First-principles data

SrAgBi [R-3m], (11-20) surface, 10.0 Å film
functional: HSE06
E_vac − E_VBM: 3.7 eV

La2CoAlO6 [R-3], (11-20) surface plane, 10.7 Å film
functional: r2SCAN+rVV10
E_vac − E_VBM: 5.6 eV

Ba2MgS2I2 [I4/mmm], (1 0 0) surface plane, 7.4 Å film
functional: r2SCAN+rVV10+SOC
E_vac − E_VBM: 4.4 eV

In5GaSe3S3 [Cm], ultrathin sheet, 2 layers
functional: r2SCAN+D3(BJ)
remark: doubtful
E_vac − E_VBM: 6.0 eV

SrCaSi [F-43m], (110) surface, 12.9 Å film
functional: rSCAN
E_vac − E_VBM: 3.3 eV

In2BiO5 [C2/c], (1 1 0) surface plane, 10.0 Å film
functional: BEEF-vdW
remark: doubtful: the cells may differ in a second way, such as a distortion that only some of them made, so their differences needn't come from the stated change
E_vac − E_VBM: 6.9 eV

Zn5S2SeTe2 [R3m], (11-20) surface plane, 8.1 Å film
functional: N12
E_vac − E_VBM: 5.3 eV

InGaP2 [Cm], (010) surface, 4.0 Å film
functional: r²SCAN
E_vac − E_VBM: 5.7 eV